DFT results

Formula & Space group & System & Method & Remark & Result \\
\hline
tetragonal calcium platinum aluminum germanide (CaPt₂AlGe) & P4/nmm, No. 129 & (100) slab, film thickness 6.1 Å & DFT (PBEsol) & - & E_vac − E_F 4.01 eV \\
tetragonal intermetallic TaSn₂ & I4/mcm, No. 140 & - & DFT (r2SCAN) & - & density of states N(E) averaged over approximately E_F ± 0.4 eV 0.528 states/eV per atom \\
rhombohedral potassium strontium chromium oxide (K₂SrCr₂O₈) & R-3m, No. 166 & neutral v_Sr, 52-atom cell, μ_i = μ_i(pure element) & GAM & doubtful: it includes the strain energy of another functional's geometry & E_form 10.03 eV \\
CoNi2Zn & I4/mmm & - & r²SCAN+rVV10 & - & magnetization M 0.70 μ_B/atom \\
tetragonal MgTl₂SiSe₄ & I-42m, No. 121 & - & DFT (r2SCAN) & - & heat of formation -0.79 eV atom⁻¹ \\
SrTl & - & (110) film, about 8 Å thick, with Li for the outermost Sr & DFT (r2SCAN) & - & E_vac − E_F 3.43 eV \\
monoclinic AgTeO₃ & P2₁/m, No. 11 & Zn_Ag (6-fold site), substituted fraction x = 1/8 & DFT (r2SCAN) & - & substitutional energy -0.69 eV \\
Ag5In2Sn2 & P-1 & - & DFT (PBEsol) & - & volume 20.1 Å³ per atom \\